Calculated properties

| Compound | Space group | Functional | Result |
|---|---|---|---|
| YRu2SiC | #63 | r2SCAN | unscreened intraband plasma energy 3.46 eV; lowest unscreened intraband plasma energy over electric-field directions 2.90 eV; energy of the lowest plasmon mode 18.84 eV; solar absorptance of an opaque sample 47 %; daylight transmittance of a 10 nm film 25 %; width of the hyperbolic region 0.00 eV |
| Th | #225 | r2SCAN | unscreened intraband plasma energy 7.31 eV; energy of the lowest plasmon mode 12.24 eV; localized surface plasmon resonance quality factor −ε1/ε2 at 633 nm 0.55; solar absorptance of an opaque sample 22 %; daylight transmittance of a 10 nm film 9 %; mean interband ε″ (800–2500 nm) 62 |
| Ni3Zn2Ge | Cmmm | r2SCAN | unscreened intraband plasma energy 6.17 eV; lowest unscreened intraband plasma energy over electric-field directions 5.85 eV; energy of the lowest plasmon mode 16.38 eV; localized surface plasmon resonance quality factor −ε1/ε2 at 633 nm 0.30; solar absorptance of an opaque sample 39 %; daylight transmittance of a 10 nm film 39 % |
| CrB-type ScGa | - | r2SCAN | unscreened intraband plasma energy 3.52 eV; lowest unscreened intraband plasma energy over electric-field directions 2.90 eV; energy of the lowest plasmon mode 14.09 eV; localized surface plasmon resonance quality factor −ε1/ε2 at 633 nm 0.15; solar absorptance of an opaque sample 48 %; daylight transmittance of a 10 nm film 36 % |
| Ti3WRh2 | P4/mmm | r2SCAN | unscreened intraband plasma energy 4.13 eV; lowest unscreened intraband plasma energy over electric-field directions 3.16 eV; energy of the lowest plasmon mode 12.21 eV; localized surface plasmon resonance quality factor −ε1/ε2 at 633 nm 0.15; solar absorptance of an opaque sample 39 %; daylight transmittance of a 10 nm film 19 % |
| Zr2SnSiTe2 | P-4m2 | r2SCAN | unscreened intraband plasma energy 1.91 eV; lowest unscreened intraband plasma energy over electric-field directions 1.02 eV; energy of the lowest plasmon mode 17.36 eV; solar absorptance of an opaque sample 52 %; daylight transmittance of a 10 nm film 22 %; width of the hyperbolic region 0.20 eV |
| yttrium palladium boride (YPd2B) | #180 | r2SCAN | unscreened intraband plasma energy 1.62 eV; lowest unscreened intraband plasma energy over electric-field directions 1.29 eV; energy of the lowest plasmon mode 11.35 eV; solar absorptance of an opaque sample 47 %; daylight transmittance of a 10 nm film 29 %; width of the hyperbolic region 0.00 eV |
| strontium gold germanide (SrAu6Ge4) | #121 | r2SCAN | unscreened intraband plasma energy 3.99 eV; lowest unscreened intraband plasma energy over electric-field directions 3.85 eV; energy of the lowest plasmon mode 12.32 eV; localized surface plasmon resonance quality factor −ε1/ε2 at 633 nm 0.42; solar absorptance of an opaque sample 33 %; daylight transmittance of a 10 nm film 21 % |
| Li2Ti2RhIrGa2 | P-4m2 | r2SCAN | unscreened intraband plasma energy 3.29 eV; energy of the lowest plasmon mode 15.68 eV; solar absorptance of an opaque sample 52 %; daylight transmittance of a 10 nm film 15 %; width of the hyperbolic region 0.00 eV; mean interband ε″ (800–2500 nm) 7.4 |
| strontium magnesium aluminum germanide (Sr2MgAl3Ge4) | #115 | r2SCAN | unscreened intraband plasma energy 5.36 eV; lowest unscreened intraband plasma energy over electric-field directions 1.54 eV; energy of the lowest plasmon mode 13.56 eV; solar absorptance of an opaque sample 43 %; daylight transmittance of a 10 nm film 23 %; width of the hyperbolic region 0.83 eV |
| intermetallic Mn2CoPd | #123 | r2SCAN | unscreened intraband plasma energy 5.31 eV; lowest unscreened intraband plasma energy over electric-field directions 4.48 eV; localized surface plasmon resonance quality factor −ε1/ε2 at 633 nm 0.01; solar absorptance of an opaque sample 43 %; daylight transmittance of a 10 nm film 31 %; width of the hyperbolic region 0.00 eV |
| lanthanum yttrium oxide (La2Y2O) | #123 | r2SCAN+rVV10 | unscreened intraband plasma energy 3.88 eV; lowest unscreened intraband plasma energy over electric-field directions 3.80 eV; energy of the lowest plasmon mode 9.30 eV; localized surface plasmon resonance quality factor −ε1/ε2 at 633 nm 0.45; solar absorptance of an opaque sample 36 %; daylight transmittance of a 10 nm film 28 % |
| intermetallic MgMoRu2 | #225 | r2SCAN | unscreened intraband plasma energy 2.77 eV; energy of the lowest plasmon mode 17.01 eV; solar absorptance of an opaque sample 38 %; daylight transmittance of a 10 nm film 7 %; mean interband ε″ (800–2500 nm) 31 |
| intermetallic Au4ZnBi | #123 | r2SCAN | unscreened intraband plasma energy 6.48 eV; lowest unscreened intraband plasma energy over electric-field directions 6.06 eV; energy of the lowest plasmon mode 10.69 eV; localized surface plasmon resonance quality factor −ε1/ε2 at 633 nm 1.4; solar absorptance of an opaque sample 22 %; daylight transmittance of a 10 nm film 25 % |
| Mg3TiNi2 | Fd-3m | r2SCAN | unscreened intraband plasma energy 2.67 eV; energy of the lowest plasmon mode 12.99 eV; solar absorptance of an opaque sample 40 %; daylight transmittance of a 10 nm film 14 %; mean interband ε″ (800–2500 nm) 35 |
| intermetallic BaPdAgSn2 | #119 | r2SCAN | unscreened intraband plasma energy 4.80 eV; lowest unscreened intraband plasma energy over electric-field directions 4.49 eV; energy of the lowest plasmon mode 10.38 eV; localized surface plasmon resonance quality factor −ε1/ε2 at 633 nm 0.21; solar absorptance of an opaque sample 45 %; daylight transmittance of a 10 nm film 42 % |
| Mg5AgIn4 | P4/mmm | r2SCAN | unscreened intraband plasma energy 8.26 eV; lowest unscreened intraband plasma energy over electric-field directions 7.16 eV; energy of the lowest plasmon mode 11.16 eV; localized surface plasmon resonance quality factor −ε1/ε2 at 633 nm 1.9; solar absorptance of an opaque sample 15 %; daylight transmittance of a 10 nm film 20 % |
| intermetallic MoNi2Rh | #25 | r2SCAN | unscreened intraband plasma energy 3.25 eV; lowest unscreened intraband plasma energy over electric-field directions 2.96 eV; energy of the lowest plasmon mode 23.20 eV; solar absorptance of an opaque sample 34 %; daylight transmittance of a 10 nm film 8 %; width of the hyperbolic region 0.00 eV |
| Ca2RuGa6 | P-3m1 | r2SCAN | unscreened intraband plasma energy 3.80 eV; lowest unscreened intraband plasma energy over electric-field directions 3.69 eV; energy of the lowest plasmon mode 14.11 eV; localized surface plasmon resonance quality factor −ε1/ε2 at 633 nm 0.39; solar absorptance of an opaque sample 34 %; daylight transmittance of a 10 nm film 21 % |
| intermetallic Y4MgAl3 | #123 | r2SCAN | unscreened intraband plasma energy 3.30 eV; energy of the lowest plasmon mode 13.14 eV; localized surface plasmon resonance quality factor −ε1/ε2 at 633 nm 0.06; solar absorptance of an opaque sample 44 %; daylight transmittance of a 10 nm film 19 %; width of the hyperbolic region 0.00 eV |
| Co3Cu2Al8 | Cmmm | r2SCAN | unscreened intraband plasma energy 4.83 eV; lowest unscreened intraband plasma energy over electric-field directions 4.01 eV; energy of the lowest plasmon mode 17.21 eV; localized surface plasmon resonance quality factor −ε1/ε2 at 633 nm 0.19; solar absorptance of an opaque sample 40 %; daylight transmittance of a 10 nm film 35 % |
| LiMgPdSn-type VFeCoAl | - | r2SCAN | unscreened intraband plasma energy 3.47 eV; energy of the lowest plasmon mode 18.16 eV; solar absorptance of an opaque sample 43 %; daylight transmittance of a 10 nm film 12 %; mean interband ε″ (800–2500 nm) 23 |
| Y2Ir4SnGe3 | P-4m2 | r2SCAN | unscreened intraband plasma energy 3.89 eV; lowest unscreened intraband plasma energy over electric-field directions 2.62 eV; energy of the lowest plasmon mode 18.63 eV; solar absorptance of an opaque sample 45 %; daylight transmittance of a 10 nm film 28 %; width of the hyperbolic region 0.07 eV |
| Ti3IrSe8 | R-3m | r2SCAN+rVV10 | unscreened intraband plasma energy 2.72 eV; lowest unscreened intraband plasma energy over electric-field directions 0.22 eV; energy of the lowest plasmon mode 20.16 eV; solar absorptance of an opaque sample 62 %; daylight transmittance of a 10 nm film 48 %; width of the hyperbolic region 0.27 eV |